DFT results

r2SCAN meta-GGA predicts that a P_Te center in zinc-blende ZnTe (most favourable atomic arrangement for each defect charge) (remark: not checked against measurements) has a relaxation volume at charge -1, Fermi level at the top of the valence band of -21.5 Å^3, a relaxation volume (charge state -1, electron reservoir at the CBM) of -37.7 Å^3, a gradient of formation energy against tensile biaxial strain, (001) plane, charge -1, p-type limit (EF at VBM) of 61 meV/% and a strain derivative of the defect formation energy under uniaxial tension along [110], charge state -1, Fermi level at the VBM of 30 meV/%.

HSE06 hybrid DFT gives Mo on Ga's site in zinc-blende GaAs (space group F-43m) (in its lowest form at each charge) a relaxation volume at charge +1, Fermi level at the top of the valence band of 4.8 Å^3, a relaxation volume (charge state +1, electron reservoir at the CBM) of 23.5 Å^3, a gradient of formation energy against tensile biaxial strain, (001) plane, charge +1, p-type limit (EF at VBM) of -25 meV/% and a strain derivative of the defect formation energy under uniaxial tension along [110], charge state +1, Fermi level at the VBM of -12 meV/%.

r2SCAN meta-GGA gives the P_In–Cd_In pair in zinc-blende InP (space group F-43m) (most favourable atomic arrangement for each defect charge) a relaxation volume at charge -1, Fermi level at the top of the valence band of -12.6 Å^3, a relaxation volume (charge state -1, electron reservoir at the CBM) of -26.3 Å^3, a (dE_f/dε_∥)_min over orientations, (001) biaxial strain, tension positive, q = -1, EF = E_VBM of 45 meV/%, a largest (most positive) strain derivative of the formation energy among defect orientations, (001) biaxial tension, charge state -1, Fermi level at the valence band maximum of 51 meV/%, a minimum ∂E_form/∂ε over orientations, uniaxial tension along [110] with lateral relaxation, charge state -1, Fermi level at Ev of -9 meV/% and a maximum strain derivative of the defect formation energy over orientations, uniaxial tension along [110], charge state -1, Fermi level at the VBM of 58 meV/%.

r2SCAN meta-GGA predicts that F on O's site next to Zn on Al's site in alpha-Al2O3 (space group R-3c) (in its lowest form at each charge) (remark: not checked against measurements) has a relaxation volume at charge -2, Fermi level at the top of the valence band of 11.9 Å^3, a relaxation volume (charge state -2, electron reservoir at the CBM) of -4.0 Å^3, a gradient of formation energy against tensile biaxial strain, (001) plane, charge -2, p-type limit (EF at VBM) of -493 meV/%, a minimum ∂E_form/∂ε over orientations, uniaxial tension along [100] with lateral relaxation, charge state -2, Fermi level at Ev of -218 meV/% and a maximum strain derivative of the defect formation energy over orientations, uniaxial tension along [100], charge state -2, Fermi level at the VBM of -149 meV/%.

r2SCAN meta-GGA gives the Ti_Hf–P_Si pair in HfSiO4 (space group I41/amd) (most favourable atomic arrangement for each defect charge) (remark: not checked against measurements) a relaxation volume at charge +1, Fermi level at the top of the valence band of -8.2 Å^3, a relaxation volume (charge state +1, electron reservoir at the CBM) of -4.2 Å^3, a gradient of formation energy against tensile biaxial strain, (001) plane, charge +1, p-type limit (EF at VBM) of 164 meV/%, a minimum ∂E_form/∂ε over orientations, uniaxial tension along [100] with lateral relaxation, charge state +1, Fermi level at Ev of 75 meV/% and a maximum strain derivative of the defect formation energy over orientations, uniaxial tension along [100], charge state +1, Fermi level at the VBM of 80 meV/%.

r2SCAN meta-GGA gives interstitial Ni in wurtzite ZnO (space group P63mc) (in the lowest form on its migration path) (remark: a rival form or path lies close; not checked against measurements) a relaxation volume at charge +2, Fermi level at the top of the valence band of 12.2 Å^3 and a relaxation volume (charge state +2, electron reservoir at the CBM) of 15.5 Å^3.

HSE06 hybrid DFT gives Sc on Hf's site next to Si on Hf's site in HfO2 (space group Pca21) (in its lowest form at each charge) (remark: not checked against measurements) a relaxation volume at charge -2, Fermi level at the top of the valence band of 4.6 Å^3 and a relaxation volume (charge state -2, electron reservoir at the CBM) of 1.8 Å^3.

DD-r2SCAN predicts that the Sc_Si–P_Si pair in 4H-SiC (most favourable atomic arrangement for each defect charge) (remark: not checked against measurements) has a relaxation volume at charge +1, Fermi level at the top of the valence band of 6.4 Å^3, a relaxation volume (charge state +1, electron reservoir at the CBM) of 6.9 Å^3, a gradient of formation energy against tensile biaxial strain, (001) plane, charge +1, p-type limit (EF at VBM) of -262 meV/%, a minimum ∂E_form/∂ε over orientations, uniaxial tension along [100] with lateral relaxation, charge state +1, Fermi level at Ev of -127 meV/% and a maximum strain derivative of the defect formation energy over orientations, uniaxial tension along [100], charge state +1, Fermi level at the VBM of -88 meV/%.

r2SCAN meta-GGA predicts that S trapped at a vacancy of Al in RhAl (space group Pm-3m) (S with 8 Rh and 5 Al neighbors) (remark: rough, from a coarse k-mesh) has a relaxation volume of 4.8 Å^3.

DD-r2SCAN gives Ta on Hf's site next to a vacancy of Hf in HfZrO4 (space group Pc) (an ordered alloy, in its lowest form at each charge) (remark: not checked against measurements) a relaxation volume at charge -1, Fermi level at the top of the valence band of -0.1 Å^3, a relaxation volume (charge state -1, electron reservoir at the CBM) of -2.3 Å^3, a gradient of formation energy against tensile biaxial strain, (001) plane, charge -1, p-type limit (EF at VBM) of 99 meV/% and a strain derivative of the defect formation energy under uniaxial tension along [100], charge state -1, Fermi level at the VBM of 84 meV/%.

r2SCAN meta-GGA gives vanadium replacing Sn in rutile SnO2 (space group P42/mnm) (most favourable atomic arrangement for each defect charge) (remark: not checked against measurements) a relaxation volume at charge -1, Fermi level at the top of the valence band of -2.6 Å^3 and a relaxation volume (charge state -1, electron reservoir at the CBM) of -11.2 Å^3.

HSE06 hybrid DFT gives the Li_i–C_Si pair in quartz (SiO2) (space group P3221) (most favourable atomic arrangement for each defect charge) (remark: not checked against measurements) a relaxation volume at charge -1, Fermi level at the top of the valence band of 19.8 Å^3, a relaxation volume (charge state -1, electron reservoir at the CBM) of 3.0 Å^3, a gradient of formation energy against tensile biaxial strain, (001) plane, charge -1, p-type limit (EF at VBM) of -155 meV/%, a minimum ∂E_form/∂ε over orientations, uniaxial tension along [100] with lateral relaxation, charge state -1, Fermi level at Ev of -94 meV/% and a maximum strain derivative of the defect formation energy over orientations, uniaxial tension along [100], charge state -1, Fermi level at the VBM of -42 meV/%.

r2SCAN meta-GGA gives the N_i–Si_Ga pair in wurtzite GaN (most favourable atomic arrangement for each defect charge) (remark: the pair may not be bound; not checked against measurements) a relaxation volume at charge +2, Fermi level at the top of the valence band of 9.4 Å^3, a relaxation volume (charge state +2, electron reservoir at the CBM) of 20.8 Å^3, a gradient of formation energy against tensile biaxial strain, (001) plane, charge +2, p-type limit (EF at VBM) of -193 meV/%, a minimum ∂E_form/∂ε over orientations, uniaxial tension along [100] with lateral relaxation, charge state +2, Fermi level at Ev of -80 meV/% and a maximum strain derivative of the defect formation energy over orientations, uniaxial tension along [100], charge state +2, Fermi level at the VBM of -34 meV/%.

HSE06 hybrid DFT predicts that Cd on Ga's site next to Mg on Ga's site in zinc-blende GaP (space group F-43m) (in its lowest form at each charge) (remark: not checked against measurements) has a relaxation volume ΔV_rel of the 0 charge state of 15.7 Å^3, a (dE_f/dε_∥)_min over orientations, (001) biaxial strain, tension positive, q = 0 of -133 meV/%, a maximum dE_f/dε over defect orientations for biaxial tensile strain in the (001) plane, charge state 0 of -29 meV/%, a lowest slope of formation energy vs. tensile strain among defect orientations, uniaxial stress along [110], charge 0 of -91 meV/% and a strain sensitivity of the defect formation energy under [110] uniaxial tensile stress, signed maximum over orientations (q = 0) of 63 meV/%.

r2SCAN meta-GGA gives the H_i–Cl_Se pair in sphalerite ZnSe (most favourable atomic arrangement for each defect charge) (remark: not checked against measurements) a relaxation volume ΔV_rel of the 0 charge state of 4.6 Å^3, a (dE_f/dε_∥)_min over orientations, (001) biaxial strain, tension positive, q = 0 of -46 meV/%, a maximum dE_f/dε over defect orientations for biaxial tensile strain in the (001) plane, charge state 0 of 46 meV/%, a lowest slope of formation energy vs. tensile strain among defect orientations, uniaxial stress along [110], charge 0 of -23 meV/% and a strain sensitivity of the defect formation energy under [110] uniaxial tensile stress, signed maximum over orientations (q = 0) of 52 meV/%.

DD-r2SCAN predicts that Ti on Zr's site next to interstitial O in monoclinic ZrO2 (space group P21/c) (in its lowest form at each charge) (remark: not checked against measurements) has a relaxation volume at charge -2, Fermi level at the top of the valence band of -2.1 Å^3, a relaxation volume (charge state -2, electron reservoir at the CBM) of -2.7 Å^3, a gradient of formation energy against tensile biaxial strain, (001) plane, charge -2, p-type limit (EF at VBM) of 108 meV/% and a strain derivative of the defect formation energy under uniaxial tension along [100], charge state -2, Fermi level at the VBM of 28 meV/%.

DD-r2SCAN gives the V_Sc–N_O pair in cubic Sc2O3 (most favourable atomic arrangement for each defect charge) (remark: not checked against measurements) a relaxation volume at charge +2, Fermi level at the top of the valence band of 3.7 Å^3, a relaxation volume (charge state +2, electron reservoir at the CBM) of 6.3 Å^3, a (dE_f/dε_∥)_min over orientations, (001) biaxial strain, tension positive, q = +2, EF = E_VBM of -62 meV/%, a largest (most positive) strain derivative of the formation energy among defect orientations, (001) biaxial tension, charge state +2, Fermi level at the valence band maximum of -36 meV/%, a minimum ∂E_form/∂ε over orientations, uniaxial tension along [110] with lateral relaxation, charge state +2, Fermi level at Ev of -48 meV/% and a maximum strain derivative of the defect formation energy over orientations, uniaxial tension along [110], charge state +2, Fermi level at the VBM of 20 meV/%.

DFT (PBEsol) gives an Au_i center in sinoite (Si2N2O) (in the lowest-lying minimum on its diffusion path) (remark: not checked against measurements) a relaxation volume at charge +1, Fermi level at the top of the valence band of -0.9 Å^3 and a relaxation volume (charge state +1, electron reservoir at the CBM) of 9.5 Å^3.

DD-r2SCAN gives the V_Al–Be_Al pair in wurtzite AlN (most favourable atomic arrangement for each defect charge) (remark: the spin is unsure; not checked against measurements) a relaxation volume ΔV_rel of the 0 charge state of 1.9 Å^3, a slope of the defect formation energy versus biaxial strain in the (001) plane (tensile positive) for charge state 0 of -5 meV/%, a lowest slope of formation energy vs. tensile strain among defect orientations, uniaxial stress along [100], charge 0 of -3 meV/% and a strain sensitivity of the defect formation energy under [100] uniaxial tensile stress, signed maximum over orientations (q = 0) of 0 meV/%.

HSE06 hybrid DFT gives Zn on B's site in cubic BAs (space group F-43m) (in its lowest form at each charge) (remark: not checked against measurements) a relaxation volume ΔV_rel of the 0 charge state of 14.6 Å^3, a slope of the defect formation energy versus biaxial strain in the (001) plane (tensile positive) for charge state 0 of -203 meV/%, a lowest slope of formation energy vs. tensile strain among defect orientations, uniaxial stress along [110], charge 0 of -127 meV/% and a strain sensitivity of the defect formation energy under [110] uniaxial tensile stress, signed maximum over orientations (q = 0) of -72 meV/%.

DFT (PBEsol) gives the V_Zn–Si_Zn pair in cubic ZnS (in the lowest-lying minimum on its diffusion path) (remark: not checked against measurements) a relaxation volume ΔV_rel of the 0 charge state of -10.4 Å^3.

r2SCAN meta-GGA predicts that the V_O–Sr_La pair in A-type La2O3 (most favourable atomic arrangement for each defect charge) (remark: not checked against measurements) has a relaxation volume at charge -1, Fermi level at the top of the valence band of 8.6 Å^3, a relaxation volume (charge state -1, electron reservoir at the CBM) of 8.3 Å^3, a gradient of formation energy against tensile biaxial strain, (001) plane, charge -1, p-type limit (EF at VBM) of -117 meV/%, a minimum ∂E_form/∂ε over orientations, uniaxial tension along [100] with lateral relaxation, charge state -1, Fermi level at Ev of -31 meV/% and a maximum strain derivative of the defect formation energy over orientations, uniaxial tension along [100], charge state -1, Fermi level at the VBM of -18 meV/%.

HSE06 hybrid DFT predicts that an Ag_In center in bixbyite In2O3 (most favourable atomic arrangement for each defect charge) (remark: not checked against measurements) has a relaxation volume at charge -1, Fermi level at the top of the valence band of 4.1 Å^3 and a relaxation volume (charge state -1, electron reservoir at the CBM) of -1.8 Å^3.

DD-r2SCAN predicts that the Hf_Ga–Fe_Ga pair in β-Ga2O3 (space group C2/m) (most favourable atomic arrangement for each defect charge) (remark: not checked against measurements) has a relaxation volume ΔV_rel of the 0 charge state of 12.7 Å^3.